| formula | space group | system | functional | remark | result |
|---|---|---|---|---|---|
| amorphous In-Ga-Zn oxide (In:Ga:Zn = 1:1:4) | - | 12 In atoms, defect-free, quenched sample 3 | HSE06 on r²SCAN geometries | such values missed their lab check, which had only other elements; a learned potential made the glass | mean absolute C_Q(¹¹⁵In) (all sites) 226 MHz; average magnitude of C_Q(¹¹⁵In) for the 8 In atoms bonded to 5 O 210 MHz; average magnitude of C_Q(¹¹⁵In) for the 4 In atoms bonded to 6 O 260 MHz |
| In in place of one Nb atom 3.3 Å below the Si-terminated NbSi2(10-12) surface | - | - | RPBE on rescaled rev-vdW-DF2 geometries | the same calculation in rev-vdW-DF2 missed its lab check on pure metals | In-on-Nb defect formation energy E_f (chemical potentials: gas-phase InH3 − 3/2 H2 for In, elemental solid for Nb) 2.20 eV; energy of segregation from the corresponding site 4.1 Å deep to this site (negative if favorable) -0.34 eV |
| V_O defect in the interface region of a-HfO2 on a-InGa3Zn2O8 | - | 2.0 Å from interface 1 in a-HfO2, coordinated by 3 Hf and 1 Zn | HISS | one site in one model; shallow levels aren't counted; includes a wider rearrangement of the stack; a lower structure may be missing | stable charge state q for any EF in the a-InGa3Zn2O8 gap 2 e |
| antipolar orthorhombic (Pbca) HfO2 doped with 6.25 cat.% Dy, charge-compensated by oxygen vacancies on 1.56% of the O sites | - | fully relaxed, single Hf30Dy2O63 SQS | HSE06 on r²SCAN+rVV10 geometries | not checked against measurements; 4f levels left out | HOMO offset relative to the polar orthorhombic Pca2_1 phase, with levels aligned at the anions -0.12 eV; CBM relative to the polar Pca21 phase's CBM, anion-aligned 0.47 eV |
| the Si vacancy on Hf/Si-terminated FeB-type HfSi(110) | - | ideal cut | RPBE | not checked against measurements; uses lower magnetic states in which it wasn't relaxed; another, rearranged cut of this plane is lower; this ideal face wouldn't be stable in equilibrium | ΔEf^eff vs. stoichiometric bulk at 300 °C 2.08 eV |
| amorphous InGaZnO4 | - | Zn atom (bonded to 4 O; 2.95 Å from the defect) at interstitial H (charge +1; as a hydroxyl; nearest metals Ga at 2.4 Å, Zn at 2.5 Å, Zn at 2.7 Å, Zn at 2.8 Å and Ga at 2.9 Å) | DFT-r2SCAN | not checked against measurements; a learned potential made the glass; includes a lasting rearrangement of the glass; without the cell's charged background, about 0.2 eV higher per unit of positive charge; with the core hole its sign may differ | ΔEB(Zn 1s, initial state) with respect to the pristine-film Zn average -0.02 eV; Zn 1s BE shift (initial state only, same atom, defective minus pristine) -0.13 eV |
| S replacing Si at a (101) twin boundary in NiSi (MnP-type) | - | segregant areal density 1.98 nm^-2 | LAK + Landauer transport | the same calculation in r2SCAN missed its lab check on pure metals' clean boundaries; a lower structure may exist; may not be converged | segregation-induced change in GB specific resistance -0.15 fΩ m²; specific resistance (resistance × area) 1.60 fΩ m²; mean reflection coefficient for electrons 49.8 %; Landauer conductance per unit area 0.3107 ×10¹⁵ S/m² |
| dried amorphous SiO2, with strained, exposed Si and 1.4 free OH per nm² | - | reaction AsH3 → AsH2* + H* (opening one of the surface's Si-O bonds), 1.45 nm² cell | optB88-vdW//r²SCAN+rVV10 | r2SCAN+rVV10 missed its lab check on barriers; one patch of a glass that a learned potential made; the slab has a lower form | activation barrier from the adsorbed state 1.10 eV; transition-state energy referenced to the reactants at infinite separation 0.68 eV |
| clean Si(111)-(2×2) with adatoms | - | reaction SiH3CH3(g) → SiH2CH3* + H* (dissociative adsorption; SiH2CH3 goes to the Si rest atom and H to the Si adatom) at an adatom and the nearest rest atom (bare Si and bare Si), A = 1.54 nm² per surface cell | transition-state theory on HSE06-D3(BJ)//r²SCAN+rVV10 | r2SCAN+rVV10 missed its lab check on barriers | common logarithm of the rate constant in s⁻¹ for the adsorbed reactant to cross the barrier at 800 °C 8.3; common logarithm of the rate constant in s⁻¹ for the adsorbed reactant to cross the barrier at 1000 °C 8.8 |
| an isolated pair of neutral H and Ar atoms | - | lowest electronic state found | scalar-relativistic r²SCAN | - | highest occupied molecular orbital (HOMO) energy at r = 1.2 Å -2.76 eV; highest occupied molecular orbital (HOMO) energy at r = 1.3 Å -3.21 eV; highest occupied molecular orbital (HOMO) energy at r = 1.4 Å -3.77 eV; highest occupied molecular orbital (HOMO) energy at r = 1.5 Å -4.35 eV; highest occupied molecular orbital (HOMO) energy at r = 1.6 Å -4.91 eV; highest occupied molecular orbital (HOMO) energy at r = 1.8 Å -5.87 eV |
| monoclinic hafnia | - | Hf-site As, net magnetization 0 μB (q = -3), 1 μB (q = -4) | HISS | one charge is never the lowest (negative U); the same atoms are lower as another defect; a lower electronic state was found; it has rearranged away from the named sites; one vibration describes it poorly; such values missed their lab check | S (q = -3, from the q = -4 geometry) 100; effective phonon energy ħΩ in charge state -3, along the -3/-4 configuration coordinate 28 meV; effective phonon energy ħΩ in charge state -4, along the -3/-4 configuration coordinate 28 meV |
| missing Ir atom in the fcc Ir(210) surface | - | bulk-terminated surface | r²SCAN + transition-state theory with r²SCAN vibrations | this method missed its lab check on pure metals' adatoms; this ideal face wouldn't be stable in equilibrium | decimal logarithm of the defect diffusivity in cm²/s for surface migration across [001] at 300 °C -14.8 |
| the gas-phase reaction ReBr(CO)5 → Re(CO)5 + Br | - | - | PBE0-D3(BJ) | - | bond strength as the dissociation enthalpy at T = 298 K 297.2 kJ/mol; ΔS(298 K, 1 bar) for the reaction 137 J/(mol K) |
| BaRh2P2 | I4/mmm, No. 139 | r2SCAN-optimized geometry | LAK | - | resistivity–mean free path product for transport along a, constant-λ approximation 11.9 ×10⁻¹⁶ Ω m²; ρ₀λ product along c (constant mean free path approximation) 19.5 ×10⁻¹⁶ Ω m²; constant-mean-free-path ρλ (harmonic mean over the three principal axes) 13.6 ×10⁻¹⁶ Ω m² |
| amorphous InGaZnO_x (In/Ga/Zn molar ratio 5/1/6) | - | O atom (bonded to 2 In and 2 Zn; 3.21 Å from the defect) at interstitial H (charge +1; as a hydroxyl; nearest metals Zn at 2.6 Å, In at 2.7 Å, In at 2.7 Å, In at 2.9 Å and Zn at 2.9 Å) | DFT-r2SCAN | such values missed their lab check; a learned potential made the glass | nuclear quadrupole coupling constant C_Q of ¹⁷O -2.81 MHz; quadrupole asymmetry parameter η 0.82 |
| gaseous SiH3(iPr-amd)⁻ | - | doublet, anion of: (N,N'-diisopropylacetamidinato)silane | ωB97X-D3(BJ) | the ion is at best metastable | highest Hirshfeld spin population ρ_spin of an individual monatomic H ligand on the central Si 0.01; Hirshfeld spin population on the N,N'-diisopropylacetamidinato ligand 0.95 |
| reaction SiH3Cl(a) → SiH2Cl(a) + H(a) on IrSi(011), Si termination, b < a < c axis convention | - | - | harmonic transition-state theory on RPBE//rev-vdW-DF2 | the reactant is unbound in this method, so this means little | log10 of the forward rate constant in s⁻¹ at 200 °C 10.9; log10 of the forward rate constant in s⁻¹ at 300 °C 11.0; log10 of the forward rate constant in s⁻¹ at 400 °C 11.1 |
| amorphous TiO2 with 4.1 OH per nm² | - | reaction O-H* + Ru(EtCp)2 → O-Ru(EtCp)* + EtCpH (Ru(EtCp)2 = bis(ethylcyclopentadienyl)ruthenium) at a full inhibitor layer of butanethiol (bound by BuSH + OH* → C4H9S* + H2O; 2.7 per nm²), 1.46 nm² cell, gas at 10 Pa | transition-state theory on HSE06-D3(BJ)//r²SCAN+rVV10 | not checked against measurements; an unconfirmed saddle; one patch of a glass that a learned potential made; with estimated vibrations | log10(k/s⁻¹) from the adsorbed state at 250 °C -12.9 |
| amorphous InGaZnO_x (In/Ga/Zn molar ratio 1/1/2) | - | O atom (neighbours Ga at 1.82 Å (which has 4 O), In at 2.09 Å (5 O), In at 2.13 Å (5 O); 2.74 Å from the defect) at an O vacancy (charge +2; the missing O was bonded to 1 In and 2 Ga; nearest metals In at 2.2 Å, Ga at 3.0 Å, Ga at 3.0 Å, Zn at 3.1 Å and Ga at 3.4 Å) | LAK ΔSCF on r²SCAN geometries | not checked against measurements; a learned potential made the glass; without the cell's charged background, about 0.2 eV higher per unit of positive charge | ΔEB(O 1s) with respect to the pristine-film O average 0.04 eV |
| monoclinic zirconium dioxide | P2_1/c, No. 14 | complex formed by a vacant O site and O-site S, lowest-energy structure on the migration pathway | DFT-HSE06 | a rival form or path lies close; not checked against measurements | minimum eigenvalue of the elastic dipole tensor P(q = +2), electron chemical potential at the VBM (positive for a defect that expands the host) 7.1 eV; intermediate principal double-force moment of the defect (elastic dipole, positive = expansive), charge +2, Fermi level at the top of the valence band 10.6 eV; largest principal value of the elastic dipole tensor in charge state +2 with the Fermi level at the VBM (positive for lattice expansion) 15.8 eV |
| polar Pca2₁ phase of ZrO2 with 3.12 cat.% Mg and compensating vacancies on 1.56% of O sites | - | film orientation (111), biaxial strain -3%, alloy model: one Zr31MgO63 SQS, domain state: single, tensor axes: 1 = long axis, 3 = P direction from the fluorite reference | DFT-r2SCAN | not checked against measurements | effective piezoelectric coefficient d33,f of a clamped film along the film normal -5.77 pm/V |
| ordered Hf0.5Zr0.5O2 | Cmmm, No. 65 | Hf-site La, best-case growth conditions for incorporation, μ_La = -8.08 eV and μ_Hf = -9.21 eV with the elemental standard states as zero | r²SCAN with HSE06 band edges + a polaron self-interaction correction | the host itself is unstable; the chemical potentials are unsure; not checked against measurements | E_form at the VBM (q = 0) 2.99 eV |
| wurtzite ZnO with 4.17% Li and 4.17% Sc on the cation sublattice | - | fully relaxed, single Zn44Li2Sc2O48 SQS | DFT-r2SCAN | not checked against measurements | static k value perpendicular to the c-axis at fixed strain 8.69; c-axis static dielectric constant, strain-clamped 9.78 |
| thermal ALD of RhAl on Al/Rh-terminated RhAl(110) from Rh(C2H4)2Cp, then Al(CH3)2Cl, then H2 | - | doses: 10 Pa for 2 s then 100 Pa for 10 s then 100 Pa for 10 s, with 5 s purges | a mean-field microkinetic model on optB88-vdW//rev-vdW-DF2 (worse than guessing on published processes) | this model missed its lab check; the model has no sink for the precursor's carbon, so any that stays limits growth; self-limited growth, with solid C favoured; not yet steady | net Al loading per cycle at T = 100 °C 0.25 atoms/nm²; net Rh loading per cycle at T = 100 °C 0.25 atoms/nm² |
| β-ZrF4 (100) facet | - | ligand transfer F* + AlCl(CH3)2 → Cl* + AlF(CH3)2, which hands Cl to a top Zr atom (originally bonded to 6 F), surface area of 1.54 nm² per cell | RPBE//r²SCAN+rVV10 | not checked against measurements | adsorption energy before reaction (negative if bound) -0.25 eV; overall reaction energy, separated reactants to separated products 0.18 eV; energy change from the separated reactants to the products as adsorbed, desorption not included -0.24 eV; energy to desorb the gaseous product 0.41 eV |
| rhombohedral bismuth(III) telluride | R-3m, No. 166 | Bi-site B, chemical potentials referenced to the elemental phases | DFT-HSE06 | not checked against measurements | defect formation energy with EF halfway between the VBM and CBM 2.27 eV; preferred defect charge q with the electron chemical potential at mid-gap 0.00 e; E_form at the VBM (q = 0) 2.27 eV |
| sandwich of non-crystalline Al2O3 between TaN(001) slabs (oxygen content raised by 4.8 atoms per nm²) | - | Al atom (bonded to 4 O at 1.85 to 1.99 Å; 1.6 Å from the defect's centre; 3.1 Å into the amorphous Al2O3 from the electrode's outer plane) at an O vacancy (2.0 Å into the amorphous Al2O3 from the electrode's outer plane) in a stack | LAK ΔSCF on r²SCAN geometries | atoms' shifts narrowly missed their lab check; one small model of the interface; the stack has a lower, rebuilt form; a lower structure may be missing; the frozen core made Al's shifts 12% off in test molecules | change in the same atom's Al 2p binding energy on introducing the defect -1.30 eV |
| breaking of the silicon-silicon bond in SiH2(OH)-SiF3 (a molecular model of silicon) by liquid water | - | associative pathway in pure water, 3 extra explicit H2O | ωB97M-V/SMD//B3LYP-D4 | this method missed its lab check | ΔG(separated reactants → reactant complex) at 25 °C 12.4 kJ/mol; ΔG of the first intermediate (adduct) vs. separated reactants at 25 °C 25.6 kJ/mol; second-intermediate free energy referenced to the free reactants (adduct, 25 °C) 49.2 kJ/mol; Gibbs free energy change ΔG from the free reactants to the 3rd intermediate (bond broken, central atom bearing a new group) at 25 °C 24.8 kJ/mol; G(product complex) − G(separated reactants) at 25 °C -99.2 kJ/mol |
| extra La atom in OSG (SiCOH) with a methyl group on every Si | - | charge state q = 0, lowest-energy site per supercell, averaged over supercells | DD-PBE0 on r²SCAN geometries | not checked against measurements; the glass is a bond-switching model | solution energy relative to a free La atom -2.27 eV |
| gas-phase dissociation Cu(NMe2)2⁻ → Cu(NMe2)⁻ + NMe2 | - | - | ωB97M-V//ωB97X-D3(BJ) | not checked against measurements; the double hybrid and the other functionals disagree | ΔE_diss(0 K) 3.29 eV |
| decomposition SiHF3* → SiF3* + H* over MnP-structured RhSi (011), Si termination, axes b < a < c | - | - | r²SCAN+rVV10//rev-vdW-DF2 | not checked against measurements | ΔE_rxn (species adsorbed separately) -1.11 eV |
| gas-phase reaction B(iPr)Cl2 → BCl2 + iPr | - | - | a collision-limit estimate on PBE0-D3(BJ) | not checked against measurements | log10 of the upper-bound first-order rate constant (s⁻¹) in the high-pressure limit at 200 °C -24.1; log10 of the upper-bound first-order rate constant (s⁻¹) in the high-pressure limit at 300 °C -16.5; log10 of the upper-bound first-order rate constant (s⁻¹) in the high-pressure limit at 400 °C -11.2 |